HSE06 hybrid DFT run on Zr4Pd4In2BiSb [I-4], +1% biaxial strain in the (001) plane finished: computed energy gap = 0.6 eV
MS2 run on ZrTeSe₄ [C2/m, no. 12] finished: effective mass of electrons = 0.15 m0
DFT (PBEsol) run on CuCoSnSe₄ [Imma, no. 74], on the lattice of CuCoSnS4 finished: Debye temperature ΘD from the average sound velocity = 259.3 K
DFT (PBEsol) run on Ba₂CoPtN [P4/mmm, no. 123] (remark: not the ground state; doubtful) finished: bulk modulus B0 = 77 GPa